{"formula": "TiCo2ZnGe2", "sg": "P-3m1", "xc": "HSE06", "remark": "doubtful: it includes the strain energy of another functional's geometry", "E_form [eV/atom]": -0.09}
{"formula": "MgZn3Se4", "sg": "Pm, #6", "xc": "HSE06", "remark": "doubtful: it includes the strain energy of another functional's geometry", "E_form [eV/atom]": -0.99}
{"formula": "CsLaCdTe3", "sg": "Cmcm, #63", "xc": "r²SCAN", "E_form [eV/atom]": -1.39}
{"formula": "Mg2Hg2SSe3", "sg": "P3m1, #156", "xc": "PBEsol", "E_form [eV/atom]": -0.71}
{"formula": "La2ZnCd", "sg": "Pmm2, #25", "xc": "r2SCAN+rVV10", "E_form [eV/atom]": -0.33}
{"formula": "Rh2Ni3", "sg": "Immm, #71", "xc": "r²SCAN", "E_form [eV/atom]": 0.02}
{"formula": "NaPbSb", "sg": "F-43m, #216", "xc": "PBEsol", "E_form [eV/atom]": -0.15}
{"formula": "Rb2HfCl6", "sg": "P-3m1, #164", "xc": "LDA", "remark": "doubtful: it includes the strain energy of another functional's geometry", "E_form [eV/atom]": -2.18}
{"formula": "Ba3Sc2O7", "sg": "I4/mmm, #139", "xc": "r²SCAN", "E_form [eV/atom]": -3.01}
{"formula": "W2N", "sg": "Pmmn, #59", "xc": "RPA@r2SCAN", "E_form [eV/atom]": -0.16, "experimental value": "W2N (face-centred cubic, Fm-3m): formation enthalpy -17.2 kcal/mol"}
{"formula": "RbKCdTe2", "sg": "I-4m2, #119", "xc": "PBEsol", "E_form [eV/atom]": -0.64}
{"formula": "Ti3MoC3N", "sg": "Amm2, #38", "xc": "r2SCAN+D3(BJ)-ATM+SOC", "E_form [eV/atom]": -1.06}
{"formula": "RuPt2NiAl4", "sg": "Cmmm, #65", "xc": "PET-OMat-S (machine-learned potential)", "E_form [eV/atom]": -0.84}
{"formula": "Rb2Ba2BiSb", "sg": "P-4m2, #115", "xc": "r2SCAN+D3(BJ)-ATM", "E_form [eV/atom]": -0.88}
{"formula": "NbTaAl", "sg": "Imma, #74", "xc": "PET-OMat-S (machine-learned potential)", "E_form [eV/atom]": -0.07}
{"formula": "TaVPd2Si4", "sg": "P4/mmm, #123", "xc": "r²SCAN", "E_form [eV/atom]": -0.28}
{"formula": "Hg3ZnSe2Te2", "sg": "Amm2, #38", "xc": "HSE06", "E_form [eV/atom]": -0.38}
{"formula": "HgZnSSe", "sg": "Cm, #8", "xc": "r²SCAN", "E_form [eV/atom]": -0.54}
{"formula": "In2GeSTe2", "sg": "P3m1", "xc": "SOGGA11", "remark": "doubtful: it relaxed to a cell whose proportions differ from the given one's by over 8%", "E_form [eV/atom]": -0.28}
{"formula": "Pt2IrCu3", "sg": "P4/mmm, #123", "xc": "MACE-MPA-0 (machine-learned potential)", "E_form [eV/atom]": 0.00}
{"formula": "CuTaAl6", "sg": "P4/mmm, #123", "xc": "vdW-DF-C09", "remark": "doubtful: it includes the strain energy of another functional's geometry", "E_form [eV/atom]": -0.08}
{"formula": "W2VSi2C5", "sg": "P3m1, #156", "xc": "SCAN+rVV10", "E_form [eV/atom]": 0.25}
{"formula": "NaCdTeI", "sg": "R3m, #160", "xc": "WC", "E_form [eV/atom]": -0.75}
{"formula": "HfTa5C6", "sg": "P-3m1", "xc": "r2SCAN-L", "remark": "doubtful: it includes the strain energy of another functional's geometry", "E_form [eV/atom]": -0.77}
{"formula": "Cs2TiF6", "sg": "Fm-3m", "xc": "PET-MAD-S 1.6 (machine-learned potential)", "E_form [eV/atom]": -3.58}
{"formula": "Al3GaTe2SeS", "sg": "Cm, #8", "xc": "PET-OMat-S+D3(BJ) (machine-learned potential)", "E_form [eV/atom]": -0.50}
{"formula": "A15 Mo3Al", "sg": "Pm-3n, #223", "xc": "r²SCAN", "E_form [eV/atom]": -0.26}
{"formula": "Ta3Pt", "sg": "Pm-3n, #223", "xc": "PBEsol", "E_form [eV/atom]": -0.42}
{"formula": "V3Te2", "sg": "I4/mmm, #139", "xc": "rVV10", "E_form [eV/atom]": -0.13}
{"formula": "Sr2PdAl2Ga", "sg": "P-6m2, #187", "xc": "rSCAN", "remark": "doubtful: it includes the strain energy of another functional's geometry", "E_form [eV/atom]": -0.52}
{"formula": "TiRuNiZn", "sg": "Pmmm, #47", "xc": "r²SCAN", "E_form [eV/atom]": -0.47}
{"formula": "LaInAlGe2", "sg": "P3m1, #156", "xc": "PET-OMat-S (machine-learned potential)", "E_form [eV/atom]": -0.39}